Simulation summary

* Al2SeF4 (Cmmm): r2SCAN+rVV10 formation energy from the elements -2.98 eV per atom
* La2MgPtSe5 (Pmc21): r2SCAN+rVV10 formation energy from the elements -1.61 eV per atom
* nickel tetrafluoride (NiF4) (C2/m, #12): r2SCAN+U+rVV10 formation energy from the elements -1.40 eV per atom
* Bi5Ca3LaMn (P4mm, #99): r²SCAN formation energy from the elements -0.66 eV per atom
* As2Ga3Sb (I222, #23): r2SCAN+rVV10 formation energy from the elements -0.34 eV per atom
* CdCs2I6Sr (I4/m, #87): r2SCAN+rVV10 formation energy from the elements -1.50 eV per atom
* BeCu2O3 (P-4m2, #115): r2SCAN+U formation energy from the elements -1.53 eV per atom
* CaRh2Se4 (Pnma, #62): r²SCAN formation energy from the elements -0.97 eV per atom
* Li2Nb3O3 (Cm): r²SCAN formation energy from the elements -1.86 eV per atom
* LaN4ScSr3 (P2_1/c, #14): r²SCAN formation energy from the elements -1.16 eV per atom
* O4Zn5 (Pmc2_1, #26): r²SCAN formation energy from the elements -1.43 eV per atom
* As2Rb6S4Se3Te (P2_1/m, #11): HSE06 formation energy from the elements -0.91 eV per atom
* Y6CrGe (P4/mmm): r²SCAN formation energy from the elements -0.15 eV per atom
* vanadium oxyphosphate (VO(PO4)) (Cc, #9): r²SCAN formation energy from the elements -2.35 eV per atom [measured: VO(PO4) (phase not stated): formation enthalpy -1658.5 kJ/mol, or -2.4556 eV/atom (298 K)]
* HfPd2Se6Ta (C2/m, #12): r2SCAN+rVV10 formation energy from the elements -0.86 eV per atom
* CoHfN3Y (Pmmn, #59): r²SCAN formation energy from the elements -1.36 eV per atom
* Li2SSi3 (R3m, #160): r²SCAN formation energy from the elements -0.62 eV per atom
* Ga2P2PaTh2 (R-3m, #166): r²SCAN formation energy from the elements -1.19 eV per atom
* Mo2P2Sb3 (Pmm2, #25): r2SCAN+rVV10 formation energy from the elements -0.30 eV per atom
* AgAu2P5Ti (Pm, #6): r2SCAN+rVV10 formation energy from the elements -0.29 eV per atom
* Mo3PN4 (P-42c): r2SCAN+rVV10 formation energy from the elements -0.22 eV per atom
* As2Cu4P2Ti (R-3m, #166): r2SCAN+rVV10 formation energy from the elements -0.29 eV per atom
* CuAl2SbO6 (C2/m): r2SCAN+rVV10 formation energy from the elements -2.28 eV per atom
* IrO5Y2 (P-1, #2): r²SCAN formation energy from the elements -2.74 eV per atom